Q: What does r2SCAN give for RuSi (Pm-3m) (under a constant hydrostatic tension of 2 GPa, in tension along [100], other stresses relaxed, stress and strain counted from the hydrostatic state)?
A: The relative change in volume ΔV/V_0 under 1% tensile strain is 0.6 %, the relative change in volume ΔV/V_0 under 2.5% tensile strain is 1.4 %, the relative change in volume ΔV/V_0 under 5% tensile strain is 3.0 % and the relative change in volume ΔV/V_0 under 7.5% tensile strain is 4.2 %.

Task: estimate the r2SCAN result for ordered Si-for-Ge substitution (1 per 32 Ge sites) in Ge (Fd3̄m, cubic) (Ge₃₁Si (I4̄3m), uncharged cell, stretched in the [111] direction with all other strains free to relax).
Answer: relative change in volume ΔV/V_0 under 15% tensile strain 12.2 %, relative change in volume ΔV/V_0 under 17.5% tensile strain 14.5 % and relative change in volume ΔV/V_0 under 20% tensile strain 17.0 %

Task: estimate the r2SCAN result for NbN (Fm3̄m, cubic) (uniaxial tension along [111] superimposed on a constant hydrostatic pressure of 4 GPa, other stress components relaxed, stress and strain relative to the hydrostatic state) (remark: in r2SCAN the structure is unstable, or nearly so, even before it's strained).
Answer: relative change in volume ΔV/V_0 under 15% tensile strain 2.9 %, relative change in volume ΔV/V_0 under 17.5% tensile strain 3.7 %, relative change in volume ΔV/V_0 under 20% tensile strain 4.7 %, relative change in volume ΔV/V_0 under 22.5% tensile strain 5.9 %, relative change in volume ΔV/V_0 under 25% tensile strain 7.2 % and relative change in volume ΔV/V_0 under 27.5% tensile strain 8.6 %

Task: estimate the r2SCAN result for CoAl (Pm3̄m, cubic) ([110] tensile deformation with full transverse and shear relaxation) (remark: run without spin, though a magnetic state lies lower at the highest stress).
Answer: relative change in volume ΔV/V_0 under 1% tensile strain 0.6 %, relative change in volume ΔV/V_0 under 2.5% tensile strain 1.6 %, relative change in volume ΔV/V_0 under 5% tensile strain 3.3 %, relative change in volume ΔV/V_0 under 7.5% tensile strain 5.1 % and relative change in volume ΔV/V_0 under 10% tensile strain 6.9 %

Q: What does r2SCAN give for ordered Pb-for-Mo substitution (1 per 16 Mo sites) in Mo (Im3̄m, cubic) (uncharged Mo₁₅Pb ordered cell, symmetry Pm-3m, pulled along [100] under uniaxial stress)?
A: The relative change in volume ΔV/V_0 under 1% tensile strain is 0.4 %, the relative change in volume ΔV/V_0 under 2.5% tensile strain is 1.0 %, the relative change in volume ΔV/V_0 under 5% tensile strain is 2.0 %, the relative change in volume ΔV/V_0 under 7.5% tensile strain is 2.9 %, the relative change in volume ΔV/V_0 under 10% tensile strain is 3.6 % and the relative change in volume ΔV/V_0 under 12.5% tensile strain is 4.1 %.

Q: What does r2SCAN give for an ordered alloy with Be on 1 of 8 In sites in InP (F-43m) (neutral In7BeP8 cell of symmetry F-43m, in shear on (111) along [11-2], other stresses relaxed)?
A: The shear-induced dilatation at 1.4% shear strain is 0.0 %, the shear-induced dilatation at 3.5% shear strain is 0.0 %, the shear-induced dilatation at 7% shear strain is -0.1 %, the shear-induced dilatation at 10.5% shear strain is -0.3 %, the shear-induced dilatation at 14% shear strain is -0.6 % and the shear-induced dilatation at 17.5% shear strain is -0.9 %.

Q: What does r2SCAN give for Mo₃Si (Pm3̄n, cubic) (Cr₃Si-type phase, under pure shear stress on (001) along [110])?
A: The shear-induced dilatation at 1.4% shear strain is 0.0 %, the shear-induced dilatation at 3.5% shear strain is 0.0 %, the shear-induced dilatation at 7% shear strain is 0.2 %, the shear-induced dilatation at 10.5% shear strain is 0.4 %, the shear-induced dilatation at 14% shear strain is 0.8 % and the shear-induced dilatation at 17.5% shear strain is 1.2 %.